Calculated properties

hydroxylated monoclinic HfO2(-111) surface (2.3 terminal OH/nm², 2.3 bridging OH/nm²), Si atom (bonded to 2 H and Si, and to O of the surface) of intact adsorbed Si2H6, surface coverage 0.76 nm⁻² by r2SCAN ΔSCF on r2SCAN+rVV10 geometries (remark: not checked against measurements) -> Si 2p3/2 core-level shift with respect to Si bound to 3 H and another Si in gaseous Si2H6 -0.86 eV, Si 2p3/2 chemical shift in the initial-state approximation, referenced to silicon bonded to 3 H and one Si in the free Si2H6 molecule 0.73 eV, core-hole screening contribution to the Si 2p3/2 binding energy shift with respect to Si bound to 3 H and another Si in gaseous Si2H6 -1.59 eV